Calculated properties

At the HISS level, TiWCoCu (Pmmm) (+2% uniaxial strain along [001], other dimensions held) shows a lowest optical phonon at the zone centre (negative if imaginary) of 119.2 cm⁻¹.

According to SevenNet-0 (machine-learned potential), LiTaN2 (R-3m) has a lowest optical phonon at the zone centre (negative if imaginary) of -121.4 cm⁻¹.

According to vdW-DF2, L12 TiIr3 (at 10 GPa) has a lowest optical phonon at the zone centre (negative if imaginary) of 118.7 cm⁻¹.

At the SevenNet-l3i5 (machine-learned potential) level, LaAgO3 (Ama2) (on the lattice of LaCuO3) shows a lowest optical phonon at the zone centre (negative if imaginary) of 92.77 cm⁻¹.

According to DFT-PBEsol, LaScOs (P4/nmm) has a lowest optical phonon at the zone centre (negative if imaginary) of 67.91 cm⁻¹, a resistivity from phonons at 300 K (in the basal plane) of 50.93 μΩ cm, a resistivity from phonons at 300 K (along c) of 34.25 μΩ cm, an electron-phonon coupling constant λ of 0.379 and an electrons' mean free path at 300 K of 4.797 nm.

According to DFT-PBEsol, SrPdAl3 (I4mm) has a lowest optical phonon at the zone centre (negative if imaginary) of 102.9 cm⁻¹, a resistivity from phonons at 300 K (in the basal plane) of 13.78 μΩ cm, a resistivity from phonons at 300 K (along c) of 14.58 μΩ cm, an electron-phonon coupling constant λ of 0.366 and an electrons' mean free path at 300 K of 9.241 nm.

At the HSEsol level, Ga3NAs2 (P3m1) (+2.4% biaxial strain in the (10-10) plane) shows a lowest optical phonon at the zone centre (negative if imaginary) of 60.08 cm⁻¹.

At the DFT-r2SCAN level, CsRbAs2F8 (C2) shows a lowest optical phonon at the zone centre (negative if imaginary) of 36.90 cm⁻¹, a mean electronic relative permittivity of 2.123 and a long-wavelength refractive index (mean over directions) of 1.457.

At the PET-OMAD-S (machine-learned potential) level, In5Al2AsSb6 (R3m) shows a lowest optical phonon at the zone centre (negative if imaginary) of 22.65 cm⁻¹.

According to DFT-PBEsol, tetragonal barium tungstate (+3.6% shear strain between [110] and [001]) has a lowest optical phonon at the zone centre (negative if imaginary) of 57.62 cm⁻¹.

According to SevenNet-0+D3(BJ) (machine-learned potential), N (nitrogen) (C2/c) (at 2 GPa) has a lowest optical phonon at the zone centre (negative if imaginary) of 102.0 cm⁻¹.

At the DFT-HSE06 level, SrSnSeO6 (P312) (on the lattice of SrSnTeO6) shows a lowest optical phonon at the zone centre (negative if imaginary) of 105.2 cm⁻¹.